Simulation summary

Task: estimate the r2SCAN result for the Va$_{O}$[0] defect (site 1 of 2) in Ca2 O3 Zn1 (Immm, No. 71) (30-site supercell, all Δμ = 0 relative to the elemental phases).
Answer: E$_{form}$ 5.92 eV

Q: What does optPBE-vdW give for the As$_{Sn}$ defect (10-fold site) in Ag1 Pd2 Sn4 (R$\bar{3}$m, No. 166) (1 in every 16 substituted)?
A: The density of states within about 0.4 eV of the Fermi energy is 0.397 states/eV per atom.

Q: What does PBEsol give for the Va$_{Ge}$[0] defect in Ge4 N8 Si1 Sn1 (I$\bar{4}$, No. 82) (supercell of 28 atoms)?
A: The computed E$_{gap}$ (HOMO-LUMO) is 0.000 eV.

Task: estimate the r2SCAN result for Rh1 Ru1 Te4(010) surface (P2$_1$/c, No. 14) (slab thickness = 12.8 Å).
Answer: E$_{vac}$ − E$_F$ 4.54 eV

Q: What does LDA give for a neutral Ir-on-In antisite in Ir7In (Fm-3m) (32-atom cell)?
A: The density of states within about 0.4 eV of the Fermi energy is 0.854 states/eV per atom.

Q: What does vdW-DF3-opt2 give for Hf4 Ni1 Sn1(101) surface (P4/mcc, No. 124) (slab thickness = 6.3 Å)?
A: The density of states within about 0.2 eV of the Fermi energy is 1.115 states/eV per atom.

Task: estimate the PBEsol result for Y4ZnAl (P4/mmm).
Answer: density of states within about 0.2 eV of the Fermi energy 1.194 states/eV per atom

Q: What does PET-OMat-S (machine-learned potential) give for a neutral N vacancy (next to 4 Al) in GaAl3N2As2 (Pm) (32-atom cell, from the pure elements)?
A: The E$_{form}$ is 3.42 eV.

Task: estimate the r2SCAN result for Al5 Ti2 (I4/mmm, No. 139).
Answer: cell parameter a 2.831 Å and c-axis lattice parameter 28.20 Å

Task: estimate the r2SCAN+SOC result for Ag1 As2 Au1 Ba2(11$\bar{2}$0) surface (P$\bar{6}$m2, No. 187) (slab thickness = 6.8 Å).
Answer: ionization potential (IP) 3.62 eV

Q: What does HISS give for a sheet of Hf3Ti2S10?
A: The computed largest energy gap near the Fermi level is 1.860 eV and the computed E$_{gap}$ (HOMO-LUMO) is 1.860 eV.

Task: estimate the PBEsol result for Co2 Cu2 Ni1(110) surface (I4mm, No. 107) (slab thickness = 6.9 Å).
Answer: E$_{vac}$ − E$_F$ 4.78 eV

Task: estimate the rVV10 result for the Cl$_{S}$ defect (site 1 of 8) in Hf2 Nb1 S8 Zr1 (P3m1, No. 156) (1 in every 32 substituted).
Answer: substitution energy E$_{sub}$ -0.11 eV

Task: estimate the r2SCAN+rVV10 result for Cu1 Mn1 Pt3(001) surface (Cmcm, No. 63) (slab thickness = 3.9 Å) (remark: not the ground state).
Answer: magnetic moment per atom 1.04 μB per atom

Task: estimate the PBEsol result for the (11-20) surface of PtPd2Te6 (R-3) (10.5 Å film).
Answer: density of states within about 0.2 eV of the Fermi energy 0.385 states/eV per atom

Task: estimate the LAK result for the I$_{Te}$[0] defect in Br4 I2 K2 Te1 (I4/m, No. 87) (supercell of 36 atoms).
Answer: computed largest energy gap near the Fermi level 0.705 eV and computed E$_{gap}$ (HOMO-LUMO) 0.705 eV

Q: What does SevenNet-0 (machine-learned potential) give for Al1 Co1 Cu1 Ir1(110) surface (F$\bar{4}$3m, No. 216) (slab thickness = 8.2 Å)?
A: The surface energy is 1.97 J m⁻².

Q: What does PBEsol give for the Va$_{Sc}$[0] defect (11-fold site) in Cu1 Sc6 Te2 (P$\bar{6}$2m, No. 189) (27-site supercell, all Δμ = 0 relative to the elemental phases)?
A: The E$_{form}$ is 1.90 eV.

Task: estimate the r2SCAN+SOC result for BaPtZn (P63/mmc).
Answer: computed E$_g$ 0.00 eV

In experiments on undoped GeS2 (amorphous), the optical gap is 3.15 eV.
Task: estimate the r2SCAN0 result for W substituting for Ge in GeS2 (I-42d) (1 in 10) (remark: doubtful).
Answer: computed largest energy gap near the Fermi level 2.268 eV

Q: What does PBEsol give for ScHf2NiCu2Al3 (Amm2)?
A: The density of states within about 0.2 eV of the Fermi energy is 0.648 states/eV per atom, the G$_{VRH}$ is 62.78 GPa, the modulus of elasticity (Hill average) is 162.6 GPa, the VRH Poisson's ratio is 0.295, the longitudinal acoustic velocity (polycrystalline average) is 5.251 km/s and the S-wave velocity of the polycrystalline material is 2.830 km/s.

Task: estimate the r2SCAN+D3(BJ) result for the Pb$_{Ga}$ defect (4-fold site) in gallium sesquiselenide (Ga$_2$Se$_3$) (C2/m, No. 12) (1 in every 12 substituted).
Answer: cell parameter a 13.75 Å, b-axis length 3.693 Å, c-axis lattice parameter 10.23 Å, doped-site bond distance d$_{avg}$, averaged over the 4 nearest neighbours 2.978 Å and volume change per atom 2.494 %

Task: estimate the MS1 result for the Se$_{O}$ defect in O6 Ru2 Sr1 (P$\bar{3}$1m, No. 162) (1 in every 18 substituted) (remark: doubtful: it includes the strain energy of another functional's geometry).
Answer: substitution energy E$_{sub}$ 2.51 eV

Task: estimate the PBEsol result for Co5 Ge1 Si4 (P4/m, No. 83).
Answer: formation energy from the elements -0.43 eV/atom

Q: What does PBEsol+SOC give for Au3 Ti1 Zn2(110) surface (P4/mmm, No. 123) (slab thickness = 4.3 Å)?
A: The E$_{vac}$ − E$_F$ is 4.47 eV.

Experimentally, bulk ZnTiO3 (R-3) has a band gap of 3.1 eV.
Task: estimate the LDA result for the (110) surface of ZnTiO3 (Cmc21) (11.8 Å film).
Answer: computed E$_g$ 2.68 eV

Q: What does HSE06 give for Ag1 F1 Ra1 S1 (P4/nmm, No. 129)?
A: The computed largest energy gap near the Fermi level is 2.253 eV and the computed E$_{gap}$ (HOMO-LUMO) is 2.253 eV.

Q: What does vdW-DF2 give for Co8 Pt3(100) surface (C2/m, No. 12) (slab thickness = 11.7 Å)?
A: The magnetic moment per atom is 1.36 μB per atom.

Task: estimate the PBEsol result for the H$_{i}$[0] defect in As2 Cu3 Fr3 (R$\bar{3}$m, No. 166) (32-site supercell, all Δμ = 0 relative to the elemental phases) (remark: doubtful).
Answer: E$_{form}$ 0.98 eV

In experiments on undoped ZnIn2S4 (phase not stated), the band gap is 2.4 eV.
Task: estimate the DD-RSH-CAM result for the Pb$_{In}$ defect (6-fold site) in hexagonal zinc thioindate (P$\bar{3}$m1, No. 164) (1 in every 12 substituted) (remark: doubtful).
Answer: computed largest energy gap near the Fermi level 0.793 eV, computed E$_{gap}$ (HOMO-LUMO) 0.793 eV and total magnetization of the cell 1 Bohr magnetons

Task: estimate the r2SCAN result for Fe4RhPd4 (I4/mmm).
Answer: formation energy from the elements -0.09 eV/atom

Q: What does HSE06 give for the Ta$_{Zr}$ defect (site 3 of 3) in Hf1 P6 Zr5 (C2/m, No. 12) (1 in every 15 substituted)?
A: The substitution energy E$_{sub}$ is 2.07 eV.